Relaxed structures from a DFT study of the gas-phase ligand exchange Nb(CH3O)5 + Zn(C2H5)2 → Nb(C2H5)(CH3O)4 + Zn(C2H5)(CH3O)

They can include metastable forms and fragments. Learned potentials proposed many of the starting structures.

A free molecule (6 C, 17 H, 1 Nb and 4 O atoms, singlet), relaxed in ωB97X-D3(BJ):
28
pbc="F F F"
Nb -0.652 -0.003 -0.253
C 1.003 -1.383 -0.558
H 1.103 -2.05 0.314
H 0.798 -2.022 -1.434
C 2.287 -0.571 -0.769
H 2.205 0.099 -1.642
H 2.514 0.067 0.102
H 3.167 -1.217 -0.936
C -3.109 -0.931 1.299
H -2.485 -0.86 2.207
H -3.613 -1.912 1.284
H -3.882 -0.144 1.333
O -2.321 -0.797 0.14
C 0.072 2.826 0.663
H 1.129 3.136 0.593
H -0.116 2.445 1.682
H -0.56 3.716 0.497
O -0.207 1.852 -0.311
C 0.863 -0.281 2.55
H 0.391 -0.494 3.525
H 1.502 -1.141 2.28
H 1.511 0.607 2.665
O -0.112 -0.064 1.577
C -0.278 -0.179 -3.405
H -1.069 -0.419 -4.136
H 0.48 -0.983 -3.435
H 0.203 0.769 -3.705
O -0.824 -0.066 -2.128

The products' complex (9 C, 25 H, 1 Nb, 5 O and 1 Zn atoms, singlet), relaxed in ωB97X-D3(BJ):
41
pbc="F F F"
Nb -0.492 -0.6 -0.793
C 0.094 -2.339 1.731
H -0.865 -2.886 1.755
H 0.821 -2.932 1.149
H 0.463 -2.254 2.767
O -0.088 -1.054 1.178
C 2.476 0.076 -1.608
H 2.335 -0.365 -2.611
H 2.289 1.164 -1.68
H 3.53 -0.071 -1.312
O 1.622 -0.533 -0.666
C -1.757 -3.518 -1.121
H -1.661 -4.047 -2.084
H -1.431 -4.192 -0.311
H -2.816 -3.253 -0.963
O -0.974 -2.36 -1.139
C -0.889 2.295 0.558
H -1.53 2.765 -0.209
H -1.539 1.931 1.373
H -0.22 3.071 0.969
O -0.121 1.257 0.002
C -0.246 1.262 -3.27
H 0.041 2.088 -2.598
H -1.159 1.544 -3.821
H 0.564 1.09 -3.998
O -0.489 0.094 -2.53
Zn 1.399 0.373 1.166
C 2.61 1.262 2.43
H 3.324 0.527 2.842
H 2.029 1.626 3.296
C 3.376 2.43 1.79
H 4.049 2.941 2.502
H 4.001 2.094 0.944
H 2.692 3.197 1.389
C -2.599 -0.139 -0.385
H -3.127 -0.675 -1.198
H -2.818 0.929 -0.544
C -3.124 -0.603 0.976
H -2.963 -1.684 1.124
H -2.602 -0.097 1.803
H -4.206 -0.416 1.096

The reactants' complex (9 C, 25 H, 1 Nb, 5 O and 1 Zn atoms, singlet), relaxed in ωB97X-D3(BJ):
41
pbc="F F F"
Nb -1.032 0.482 -0.109
C -2.046 2.779 1.574
H -2.335 3.803 1.289
H -2.783 2.388 2.296
H -1.051 2.802 2.049
O -2.028 1.967 0.42
C 0.326 -0.172 2.64
H 1.311 -0.668 2.676
H 0.272 0.548 3.474
H -0.467 -0.929 2.761
O 0.166 0.509 1.418
C 0.725 1.451 -2.464
H 0.903 0.463 -2.927
H 1.622 2.074 -2.614
H -0.128 1.927 -2.975
O 0.469 1.323 -1.085
C -2.234 -0.568 -2.907
H -1.719 -0.132 -3.781
H -1.94 -1.629 -2.824
H -3.322 -0.515 -3.08
O -1.899 0.135 -1.746
C -2.754 -2.044 0.332
H -3.345 -2.404 1.19
H -2.132 -2.88 -0.034
H -3.449 -1.743 -0.472
O -1.953 -0.964 0.729
Zn 1.791 -0.189 -0.11
C 3.497 0.601 0.465
H 4.156 0.72 -0.415
H 4.038 -0.084 1.141
C 3.29 1.962 1.147
H 2.678 1.868 2.06
H 4.241 2.444 1.441
H 2.755 2.666 0.489
C 0.66 -1.737 -0.782
H 1.229 -1.994 -1.696
H -0.368 -1.648 -1.178
C 0.702 -2.919 0.2
H 0.109 -2.708 1.103
H 1.732 -3.126 0.536
H 0.313 -3.858 -0.234
